pristine Ir(111), O atom (bonded to C and Ir, and to Ir of the surface; one of 3 alike) of intact adsorbed Ir(acac)3, surface coverage 0.63 nm⁻²; PBEsol ΔSCF on r²SCAN+rVV10 geometries (remark: its lab check passed, but had no case like this); O 1s binding energy (referenced to the Fermi level, calibrated to one measured line): 531.53 eV
a Ga dangling bond (backed by three As) with Ge in place of the Ga near the interface of Al2O3 on In0.5Ga0.5As(110), 0.8 Å into the In0.5Ga0.5As from interface 2, the lower (110) face of In0.5Ga0.5As against Al2O3; r2SCAN meta-GGA (remark: one site in one model; shallow levels aren't counted); defect charge q stable over the whole In₀.₅Ga₀.₅As bandgap: 0.00 e
amorphous InGaZnO_x (In/Ga/Zn molar ratio 2/3/1), O atom (bonded to 2 In, 1 Ga and 1 Zn at 1.87 to 2.24 Å), pristine structure from quench run 7; HSE06 on r²SCAN geometries (remark: such values missed their lab check; a learned potential made the glass); NQCC C_Q for ¹⁷O: 4.23 MHz
clean anatase TiO₂(101) surface, ordered monolayer of the carboxylic acid C9H18O2 (R-COOH → RCOO* + H*, R = octyl, H* on a surface anion), 3.45 × 10¹⁴ molecules/cm², 2 per cell; rev-vdW-DF2 (remark: this kind of calculation missed its lab check; such changes were mostly too negative); work function shift relative to the uncoated surface, from the vacuum potential step in the absence of band bending: -1.24 eV
amorphous In-Ga oxide (In:Ga = 1:1), O atom (bonded to 4 In; to 3 In without the defect; 3.18 Å from the defect) at an O vacancy (charge 0; the missing O was bonded to 1 In and 2 Ga; nearest metals Ga at 1.5 Å, Ga at 1.7 Å, In at 2.3 Å, In at 3.5 Å and In at 3.6 Å); r2SCAN meta-GGA (remark: such values missed their lab check; a learned potential made the glass); NQCC C_Q for ¹⁷O: 4.11 MHz; asymmetry parameter η of the electric field gradient tensor: 0.34
Sn on Ga's site with added H near the interface of amorphous SiO2 on β-Ga2O3(-201), 2.6 Å from interface 1 on the β-Ga₂O₃ side; r2SCAN meta-GGA (remark: one site in one model; this method missed its lab check); O-H bond distance, charge state +2: 1.006 angstrom; harmonic O-H stretch wavenumber, charge state +2: 2932 cm⁻¹; O-H stretch wavenumber with anharmonic correction, charge +2: 2493 cm⁻¹; harmonic O–D stretching frequency, charge state +2: 2135 cm⁻¹; ν_anh(O-D), charge +2: 1910 cm⁻¹
C-type yttrium sesquioxide, zinc diffusing interstitially, path: the lowest for long-range travel, charge +2; DFT (PBEsol) (remark: not checked against measurements); Em: 0.74 eV; ΔVm (> 0 if the migration barrier rises under compression): -2.8 Å^3; minimum ∂Em/∂ε_biax over orientations, (001) plane, tensile strain positive: -12 meV/%; dE_m/dε for in-plane biaxial strain, (001) plane (ε > 0 in tension, max. over orientations): 56 meV/%; lowest (signed) strain coefficient of the migration energy among orientations, under uniaxial tension along [110]: -40 meV/%; max. dE_m/dε over orientations (uniaxial stress ∥ [110], tensile ε > 0): 74 meV/%
a-GaZnO (Ga:Zn = 2:1), O atom (bonded to 2 Ga and 1 Zn; 2.64 Å from the defect) at an O vacancy (charge +2; the missing O was bonded to 3 Ga and 1 Zn; nearest metals Ga at 2.4 Å, Ga at 2.4 Å, Ga at 2.5 Å, Zn at 2.7 Å and Zn at 3.0 Å); LAK on r²SCAN geometries (remark: such values missed their lab check; a learned potential made the glass; includes a lasting rearrangement of the glass); NQCC C_Q for ¹⁷O: 6.00 MHz
ferroelectric orthorhombic hafnium(IV) oxide, point defect Zr_Hf, charge -1, spin 1/2, about C1 symmetry, nucleus: Zr with 7 O at 2.10 to 2.29 Å, part of the defect and with the most spin; DD-PBE0 on HSE06 geometries (remark: not checked against measurements; the electron may be partly the host's own); ⁹¹Zr quadrupole coupling constant CQ: 33.4 MHz
gas-phase reaction of the iridium amidinate complex Ir(Me-amd)(CO)₂ with NH₂ to form Ir(CH₃NC(CH₃)NCH₂)(CO)₂ and NH₃, Me-amd: N,N'-dimethylacetamidinate; transition-state theory with Eckart tunneling on ωB97M-V//ωB97X-D3(BJ) (remark: not checked against measurements; overstated, as the saddle lies below the reactants); log₁₀ of the rate coefficient in cm³ molecule⁻¹ s⁻¹ at 100 °C in the high-pressure limit: -13.6; log₁₀ of the rate coefficient in cm³ molecule⁻¹ s⁻¹ at 200 °C in the high-pressure limit: -13.8; log₁₀ of the rate coefficient in cm³ molecule⁻¹ s⁻¹ at 300 °C in the high-pressure limit: -13.9; log₁₀ of the rate coefficient in cm³ molecule⁻¹ s⁻¹ at 400 °C in the high-pressure limit: -13.9
ordered inverse spinel dizinc stannate (No. 91), point defect Ir_Sn; HSE06 hybrid DFT (remark: spin-orbit coupling matters here, and is left out; less sure for a partly filled d or f shell; the host's gap may be too narrow); trap level Et − Ev (2+/+): 0.59 eV; trap depth Ec − Et (2+/+): 2.72 eV; trap level Et − Ev (+/0): 1.54 eV; trap depth Ec − Et (+/0): 1.78 eV; trap level Et − Ev (0/-): 2.85 eV; trap depth Ec − Et (0/-): 0.46 eV
a-InGaZnO₄ obtained at a quenching rate of 270 K ps⁻¹, O atom (of a hydroxyl; neighbours Ga at 1.85 Å (which has 4 O), Zn at 2.00 Å (4 O); H at 0.974 Å; 0.97 Å from the defect) at interstitial H (charge +1; as a hydroxyl; nearest metals Ga at 2.4 Å, Zn at 2.5 Å, Ga at 3.2 Å, Ga at 3.3 Å and In at 3.4 Å); LAK ΔSCF on r²SCAN geometries (remark: a learned potential made the glass; without the cell's charged background, about 0.2 eV higher per unit of positive charge); ΔEB(O 1s) with respect to the pristine-film O average: 2.23 eV